DFT results

## tetragonal Be$_{2}$CoMnNi$_{3}$Si in No. 129
r²SCAN results
calculated electronic band gap: 0.00 eV

## trigonal GaMo$_{3}$Se$_{3}$ in No. 147
HSE results
calculated electronic band gap: 0.00 eV

## orthorhombic GdIn$_{3}$O$_{6}$ in No. 29
r²SCAN results
calculated electronic band gap: 2.34 eV

## monoclinic Bi$_{2}$Se$_{3}$ in No. 12
HSE results
calculated electronic band gap: 0.84 eV
observed: Bi2Se3 (R-3m): band gap = 0.3 eV (298 K)

## rhombohedral LaLiO$_{6}$Tc$_{2}$ in No. 146
HSE results
calculated electronic band gap: 2.59 eV

## triclinic MoO$_{5}$Sb in No. 2
HSE06+D3 results
calculated electronic band gap: 2.09 eV

## tetragonal O$_{6}$Tc$_{2}$V in No. 136
r2SCAN+U results
calculated electronic band gap: 0.48 eV

## Sr2ReO4 in P4/n
HSE results
calculated electronic band gap: 2.05 eV

## orthorhombic O$_{6}$PdTi$_{2}$ in No. 65
r2SCANh results
calculated electronic band gap: 1.15 eV

## cubic Al$_{20}$CaMo$_{2}$ in No. 227
r²SCAN results
calculated electronic band gap: 0.00 eV

## monoclinic Ag$_{2}$O$_{5}$SiZn$_{2}$ in No. 7
r²SCAN results
calculated electronic band gap: 0.95 eV

## trigonal AgAsO$_{6}$Te in No. 163
GW (G₀W₀@HSE06) results
calculated electronic band gap: 3.23 eV

## tetragonal BrHoO in No. 129, start: r²SCAN
GW (G₀W₀@r2SCAN) results
remark: 4f levels left out
calculated electronic band gap: 6.73 eV

## clinopyroxene NaO$_{6}$Si$_{2}$Ti
HSE results
calculated electronic band gap: 2.80 eV

## cubic BeMn in No. 221
r²SCAN results
calculated electronic band gap: 0.00 eV

## tetragonal BO$_{4}$V in No. 141
HSE results
calculated electronic band gap: 2.39 eV

## CaMo4Au2 in Pmma
r²SCAN results
calculated electronic band gap: 0.00 eV

## orthorhombic FeLiO$_{2}$ in No. 43
HSE results
calculated electronic band gap: 4.66 eV

## D019 WCo3 in P63/mmc
r²SCAN results
calculated electronic band gap: 0.00 eV

## orthorhombic In$_{2}$MgO$_{5}$Sr in No. 55
r²SCAN results
calculated electronic band gap: 2.64 eV

## monoclinic CrLi$_{3}$N$_{8}$Ti$_{4}$ in No. 12
GGA-PBEsol results
calculated electronic band gap: 0.00 eV

## tetragonal BeSe$_{2}$Zn in No. 122
HSE results
calculated electronic band gap: 3.61 eV

## monoclinic Gd$_{2}$O$_{9}$W$_{2}$ in No. 14
HSE results
calculated electronic band gap: 4.74 eV

## orthorhombic GeMnTi$_{6}$ in No. 59
r²SCAN results
calculated electronic band gap: 0.00 eV